[r²SCAN-L] MnP-type ZrTe in Pnma (remark: doubtful: it includes the strain energy of another functional's geometry): formation energy = -0.95 eV per atom
[DFT (PBEsol)] Sc2NiRuGa2 in Pmma, 2:2 superlattice: formation energy = -0.61 eV per atom